DFT results

1. CuCdAlS3 in Cm, (010) surface, 3.8 Å film: HISS (remark: doubtful: it includes the strain energy of another functional's geometry) surface energy γ 0.40 J m⁻²
2. tetragonal Ir2Rh in I41/amd: DFT-LDA density of states within about 0.4 eV of the Fermi energy 1.079 states/eV per atom
3. NbSi3C4 in Pm, neutral C-on-Si antisite (site 1 of 6), 32-atom cell, from the pure elements: DFT (r2SCAN) defect formation enthalpy ΔH_f 4.92 eV
4. monoclinic zinc tungstate, Mo_Zn, 1 in 4: WC (remark: doubtful: the moment doesn't fit the electron count, so bands are partly filled on this k-mesh) theoretical largest spacing between adjacent energy levels near the Fermi level 1.932 eV, theoretical gap between the highest occupied and lowest unoccupied levels 0.000 eV
5. rhombohedral CaZnPH (11-20) surface in R-3m, 4.0 Å film: DFT-LDA E_vac − E_CBM 2.45 eV
6. monoclinic NiAu2Sn4 (110) surface in C2/m, 7.7 Å film: hybrid DFT (HSE06) (remark: doubtful: it includes the strain energy of another functional's geometry) surface energy γ 0.74 J m⁻²
7. monoclinic Ru2CoNiGe4 (010) surface in Cm, 7.5 Å film: PET-OMat-S (machine-learned potential) surface energy γ 1.44 J m⁻²
8. hexagonal EuHgPb (10-10) surface in P63mc, 17.2 Å film: HSEsol (remark: doubtful) density of states within about 0.2 eV of the Fermi energy 0.265 states/eV per atom
9. orthorhombic Mg2YNi (010) surface in Cmcm, 9.9 Å film: DFT-LDA (remark: doubtful: it includes the strain energy of another functional's geometry) surface energy γ 1.02 J m⁻²
10. tetragonal Cr12Fe2Ru in I4/m: DFT (PBEsol) volume per atom 11.2 Å³ per atom
11. orthorhombic Fe2Pt3Ni3 in F222, Va_Pt^× (next to 4 Fe, 6 Ni and 2 Pt), 32-atom cell, from the pure elements: DFT (r2SCAN) defect formation enthalpy ΔH_f 2.15 eV
12. CaZn3Ga in I4mm, In substituting for Ga, 1 in 5: AM05 (remark: doubtful: it includes the strain energy of another functional's geometry) ΔE_sub 0.43 eV
13. trigonal TlSbTeO6 in P312: DFT (r2SCAN) hole conductivity effective mass (directional harmonic mean) 0.805 m_e
14. rhombohedral Cu2SnCl6 in R3, I_Cl (site 2 of 2), 1 in 24: HSE06+D3(BJ) theoretical gap between the highest occupied and lowest unoccupied levels 2.275 eV
15. Zr3TiSeTe7 in P3m1, Bi substituting for Te (site 6 of 7), 1 in 21: r2SCAN+D3(BJ) density of states within about 0.4 eV of the Fermi energy 0.415 states/eV per atom
16. orthorhombic BaTeS3 (001) surface in Pnma, 5.5 Å film: hybrid DFT (HSE06) theoretical bandgap energy 2.92 eV